DFT results

Formula; Space group; System; Functional; Remark; Result
organosilicate glass (SiCOH) with one methyl group to each Si (modelled as Si22C22O33H66); -; reaction Si-O + H2S → Si-SH + H-O of one molecule with one Si-O bond, at one 1.63 Å bond picked as typical, with the attacked Si bonded to 3 O and 1 C, and the leaving O to 2 Si at an angle of 133° to the bond; rev-vdW-DF2 on r2SCAN+rVV10 geometries; "barely checked against measurements; the glass is a bond-switching model; probably about 0.2 eV too low, to judge by coupled cluster on molecules"; "saddle-point energy (isolated molecule + pristine glass taken as zero) 1.69 eV; activation energy relative to the molecule's lowest-energy state next to the bond 1.68 eV"
perovskite SrTiO3 with 6 Sr replaced by Ca and 6 Ti by Zr in a supercell of 8 formula units; -; one special quasirandom structure, stress-free, space group P1, pseudo-cubic axes ordered a ≤ b ≤ c; DFT-PBEsol; the same calculation in PBEsol on the r2SCAN+rVV10 structure missed its lab check; "ε∞,aa 4.91; ε∞ along b 4.97; optical-frequency dielectric constant for E ∥ c 4.86"
the aqueous cleavage of the Ti-N bond of Ti(NH2)3-NHTi(NH2)3 (a cluster model of a nitrogen-rich nitride of Ti) by HCl; -; 3 further explicit waters, etchant at 1 mol/L, its parts already together, direct path with no adduct; PBE0-D3(BJ)/SMD//B3LYP-D4; "this method missed its lab check; the change with temperature is unreliable; the metal has fewer neighbors than in many solids, so may react far more easily than its film; the metal may hold too few waters; ωB97M-V's barriers on metals are below measured ones; forms with a further bridge, which can be much lower, were left out"; base-10 logarithm of the per-bond Eyring rate in s⁻¹ at 80 °C and a pre-associated etchant concentration of 1 mol L⁻¹ 2.8
TaC; No. 225; I hopping between interstitial positions, at the energy minimum I displaces one C atom and sits on its lattice site; PBEsol on rescaled r2SCAN geometries; "not checked against measurements; the small cell strains the interstitial, raising its energy; the small cell strains the saddle, raising its energy; a lower path may have been missed"; "migration energy for three-dimensional diffusion excluding zero-point energy 5.28 eV; ZPE-corrected 3D migration barrier (ZPE from r2SCAN) 5.27 eV"
MoP; No. 187; Zn in solid solution, rich limits from the elemental reference phases or the onset of spontaneous vacancy formation, neglecting secondary compound phases; optB86b-vdW on r2SCAN geometries; the same calculation in r2SCAN missed its lab check; "Mo-rich equilibrium activation enthalpy of diffusion via V_P, with its most stable site as the zero of energy 3.69 eV; activation energy for P-vacancy-mediated diffusion at equilibrium under P-rich conditions, referenced to the most stable site 5.76 eV"
planar-constrained hexagonal h-GaN with 16.7% of the cations replaced by Mg and 16.7% by Ti; -; lattice-matched in plane to wurtzite (0001), biaxially strained by +2%, one SQS supercell (Ga32Mg8Ti8N48); DFT (LDA); not checked against measurements; "lattice parameter a 3.267 angstrom; c lattice parameter 4.616 angstrom"
polar orthorhombic HfO2 with Ti substituting for 6.25% of the cations; -; film orientation (111), biaxial strain -2%, one Hf30Ti2O64 SQS, switching path: uniform, via tetragonal; DFT-PBEsol; not checked against measurements; "transition-state energy for polarization switching, relative to the initial polar state 59.8 meV per formula unit; energy of the switched state relative to the initial state, with the dopant sites unchanged -1.5 meV per formula unit; ferroelectric polarization Ps along c, half of the total reversal 2P_s 58.9 μC/cm2"
bare alpha-Al2O3 (0001); -; Si atom (bonded to 3 O of the surface) of reacted SiCl2 (split into Si (on O) and 2 × Cl (on Al)), coverage 0.73 × 10¹⁴ cm⁻²; r2SCAN on r2SCAN+rVV10 geometries; other products may be lower; "Bader atomic charge q(Si) in the electronic ground state 1.68 e; atoms-in-molecules (AIM) charge on Si with the core vacancy present and its charge counted 1.92 e; core-hole-induced increase in the adsorbate's Bader electron count (overestimates CT) 0.63"
loss of one F atom from adsorbed SiClF3 to the Si/Ti-terminated Ti5Si3(0001) surface, leaving SiClF2* and F*; -; -; rev-vdW-DF2; "the program warned about an electronic state; the barrier may be too low, as DFT didn't follow the whole path"; "TS Si···F distance (bond cleavage) 2.28 angstrom; imaginary frequency of the transition state (magnitude, rigid slab) 78 cm⁻¹; net charge on the adsorbate at the saddle point (Bader partitioning) -1.33 e; zero-point energy contribution to the forward activation barrier -0.02 eV"
C-type Y2O3; -; Al–Al defect pair (AlY–AlY), charge +1, spin 1/2, on the Y site with 6 O at a mean 2.28 Å and the Y site with 6 O at a mean 2.28 Å, about C1 symmetry, nucleus: Y with 6 O at 2.22 to 2.38 Å, 4.68 Å from the atom with the most spin; r2SCAN on HSE06 geometries; a lower, rearranged state exists; spin-up minus spin-down electron count in the atom's Voronoi cell 0.004 electrons
diffusion of the pair of substitutional Ta and a vacancy on Si sites along the (114)[1-10] symmetric tilt grain boundary in C11b MoSi2; -; -; DFT-r2SCAN; "not checked against measurements; may depend on the cell's width; may be too low, as the bulk's cell is small"; migration barrier in the easiest direction minus the bulk's, plus the segregation energy -2.29 eV
W2C; P-31m; N trapped at a vacancy of C, the lowest of the inequivalent C sites, N next to 6 W, including the vacancy's formation, N taken from NH3 with release of H2, removed C referred to the pure element; RPBE on rescaled r2SCAN geometries; not checked against measurements; "dissolution energy neglecting zero-point vibrations 1.23 eV; E_sol incl. r2SCAN ZPE 0.82 eV"
a-Al3O3N; -; reaction Al-O + H2 → Al-H + H-O of one molecule with one Al-O bond, cleavage of one typical 1.76 Å bond between the attacked Al (bonded to 2 O, 2 N) and O (bonded to 3 Al, at 93° and 137° to the cleaved bond); rev-vdW-DF2 on r2SCAN+rVV10 geometries; "barely checked against measurements; a learned potential made the glass; other bonds change too; probably about 0.2 eV too low, to judge by coupled cluster on molecules; the search is unsure in glasses with a metal; the attacked bond doesn't fully break"; "saddle-point energy (isolated molecule + pristine glass taken as zero) 2.37 eV; activation energy relative to the molecule's lowest-energy state next to the bond 1.72 eV"
(0001)-oriented hexagonal La2O3 with a hydroxylated surface carrying 10.0 OH sites per nm²; -; "surface O atom (bonded to H and 2 La, and to Al of the adsorbate; donating an H bond to O; 0.2 Å above the adsorbate-free surface's top heavy atom) beside the adsorbed product of the step O-AlEt2* + H2O → O-AlEt(OH)* + C2H6 (earlier: AlEt3 monomer binds at O-H and loses Et as C2H6), coverage 0.83 × 10¹⁴ cm⁻²"; r2SCAN on r2SCAN+rVV10 geometries; "one of several forms of this termination; the surface is metastable, as it has a lower form; the product may have lower forms"; Bader atomic charge q(O) in the electronic ground state -1.51 e
a-GaZnO (Ga:Zn = 1:2); -; "O atom (bonded to 1 Ga and 3 Zn; 2.91 Å from the defect) at an O vacancy with one H 2.1 Å away (charge +1; as H on metal; the missing O was bonded to 3 Ga; the metals nearest to the vacant site are Ga at 1.9 Å, Ga at 2.2 Å, Ga at 2.4 Å, Zn at 2.6 Å and Zn at 2.7 Å)"; LAK on r2SCAN geometries; "such values missed their lab check; a learned potential made the glass"; ¹⁷O C_Q -2.92 MHz
conversion of adsorbed NH3 to adsorbed NH2 plus adsorbed hydrogen on Ru(10-15) covered beforehand by 2.2 TMM per nm²; -; 1.35 nm² cell, tmm: trimethylenemethane; harmonic transition-state theory on rev-vdW-DF2; "this method missed its lab check on clean surfaces' barriers; the layer has a lower arrangement that the search missed; counts from the reactant's rearranged layer; the top may be too high, as its layer is in a higher form than the reactant's; the search may have missed a lower arrangement of the layer; any barrier to entering the layer is left out"; base-10 logarithm of the reaction probability per incident gas molecule at 300 °C, if not blocked by the layer -1.0
OH-terminated α-cristobalite SiO2(101) with 4.9 single Si-OH groups per nm²; -; "band of the O-H stretch of weakly hydrogen-bonded OH bonded to Si (the lower in wavenumber of 2 such; one mode per cell) at the reacting site before the step O-H* + Si(nPr)Cl3 → O-SiCl3* + C3H8, in-plane cell area of 1.6 nm²"; rev-vdW-DF2; such values missed their lab check in r2SCAN+rVV10; band position (harmonic approximation) 3540 cm⁻¹
amorphous In-Zn oxide (In:Zn = 2:1); -; "O atom (bonded to 4 In; 2.84 Å from the defect) at an O vacancy holding one H (charge -1; as H on metal; the missing O was bonded to 3 In; nearest metals In at 1.7 Å, In at 1.9 Å, In at 2.2 Å, In at 3.3 Å and In at 3.7 Å)"; DFT-r2SCAN; "such values missed their lab check; a learned potential made the glass; it may ionize in a larger cell; metals trap two of the electrons, and in HSE06 such forms are almost never as stable as charge +1"; "¹⁷O C_Q -1.75 MHz; ηQ 0.44"
Ge(111), with one H on each top Ge atom; -; etch step (*Ge)SiH2(OH) → *GeH + SiH(OH)(g) (SiH(OH) leaving), 1.25 nm² cell; r2SCAN+rVV10; this method missed its lab check on desorption; ΔEr (final state: separated products) 2.55 eV
InF3(01-12) slab; -; reaction In* + 3 F* + 3 Hacnac(g) → In vacancy + In(acnac)3(g) + 3 HF(g) (acnac = 4-iminopent-2-en-2-olate) at a top In atom (originally bonded to 6 F), surface area of 1.17 nm² per cell; RPBE//r2SCAN+rVV10; r2SCAN+rVV10 missed its lab check on which materials etch; net reaction energy per atom removed 3.19 eV
amorphous In-Ga oxide (In:Ga = 1:2); -; "In atom (bonded to 5 O; 2.86 Å from the defect) at interstitial H (charge +1; as a hydroxyl; nearest metals Ga at 2.2 Å, Ga at 2.4 Å, Ga at 2.5 Å, In at 2.9 Å and Ga at 3.3 Å)"; HSE06 on r2SCAN geometries; "such values missed their lab check, which had only other elements; a learned potential made the glass"; C_Q(¹¹⁵In) 139 MHz
AlAs (F-43m) with Zn replacing 3.12% of the Al atoms (6.8×10²⁰ cm⁻³); -; neutral dopants arranged periodically, fixed undoped r2SCAN cell, without spin-orbit interaction; HSE06 on r2SCAN geometries; this method missed its lab check; "hole optical effective mass 0.528 m₀; intraband plasma frequency 1.33 eV"
wurtzite GaN; P63mc; Mg on Ga's site next to Zn on Ga's site, charge 0, spin 1, about Cs symmetry, nucleus: Zn with 4 N at 1.97 to 2.08 Å, part of the defect, 2.08 Å from the atom with the most spin; PBEsol on HSE06 geometries; "probably depends on the cell's size; not a gapped ground state in this method; the isotropic part lacks core polarization"; "isotropic part of the zinc-67 hyperfine coupling -13.4 MHz; axial component (A∥ − A_iso)/2 of the ⁶⁷Zn hyperfine tensor 1.23 MHz"
α-quartz GeO2; P3121; Be on Ge's site, with the pure elements as reservoirs; r2SCAN with HSE06 band edges + a polaron self-interaction correction; not checked against measurements; "defect formation energy E^f for a mid-gap Fermi level 1.91 eV; most stable charge state with the Fermi level at midgap -1 e"
4H-SiC; -; O–H defect pair (O_C–H_i), C site with quasi-cubic stacking, spin magnetic moments of 0 μB in the +1 charge state and 1 μB in the 0 charge state, with the +1 state in a metastable atomic configuration; DFT-r2SCAN; "from an extrapolated curve; such barriers missed their lab check, and real ones can be far lower"; "ΔEb for electron capture, q = +1 (classical, from potential energy curves along the configuration coordinate) 0.02 eV; Marcus barrier for electron capture in charge state +1 0.03 eV"
SiO2/Si0.5Ge0.5(001) strained to Si; -; Si dangling bond (backed by two Si and one Ge, a centre of the Pb family) near the interface, 0.9 Å into the Si0.5Ge0.5 from interface 1, total charge 0, reaction: Si• + HF → Si-F + H; HSE06 + transition-state theory with a kT/h prefactor; "one path at one site in one model; the released atom ends up bonded, not free; an end point may not be fully relaxed; more than one step, with one saddle converged; not checked against measurements"; "log10 of the forward rate constant (s⁻¹) from the ZPE-corrected barrier at 125 °C -2.4; log10 of the forward rate constant (s⁻¹) from the ZPE-corrected barrier at 400 °C 4.1"
Ir(111), with a quarter layer of O in fcc hollows (2×2); -; "C atom (in CO; bonded to O, and to O of the surface) of reacted Cr(CO)6 (split into C4CrO4 (on Ir), CO2 (with O from the slab, with no bond to the surface) and CO (on Ir)), coverage 0.98 per nm²"; r2SCAN ΔSCF on r2SCAN+rVV10 geometries; "its lab check passed, but had no case like this; other products may be lower"; binding energy of the C 1s photoemission line (zero at the Fermi level, calibrated using one measured line) 289.12 eV
BiSbTe3; P2/m; Ti on Bi's site, an ordered alloy; r2SCAN+rVV10 with HSE06 band edges; this method missed its lab check; "maximum stable charge state 1 e; minimum stable charge q_min 0.00 e"
As-doped Si3Ge (P-4m2, 1.04% of Si sites substituted, 3.8×10²⁰ cm⁻³); -; ordered alloy, neutral dopant supercell, mm2 site bonded to 2 Si and 2 Ge, cell not relaxed after doping (undoped r2SCAN lattice), no spin-orbit; DFT-r2SCAN; "the same calculation in HSE06 missed its lab check; another form is close in energy, and other methods may prefer it; the sampled k-points may miss some valleys"; "optical mass of the pristine host at the same free-electron density with compensating jellium 0.432 m₀; unscreened Drude plasma energy with the dopants replaced by jellium at the same free-electron density 1.10 eV"
Hf0.5Zr0.5O2:(Sc,P) in the polar Pca2₁ phase, on 6.25% and 6.25% of cation sites respectively; -; mechanically free, single Hf14Zr14Sc2P2O64 SQS, monodomain, long axis as 1, polarization as 3, sign of P taken from the fluorite reference; DFT (LDA); "not checked against measurements; linear only in small strains; functionals disagree widely"; d33,f of a substrate-clamped film along the c axis -1.82 pm/V
gaseous AsMe2(tBu); -; name: (tert-butyl)dimethylarsine; ωB97X-D3(BJ); -; ZPE 5.364 eV
reactant complex of the gas-phase ligand exchange Ru(CH3)Cp(CO)2 + Zn(C2H5)2 → Ru(C2H5)Cp(CO)2 + Zn(C2H5)(CH3); -; S = 0; ωB97M-V//ωB97X-D3(BJ); not checked against measurements; relative enthalpy ΔH at 298 K (isolated reactants taken as zero) -21.2 kJ mol⁻¹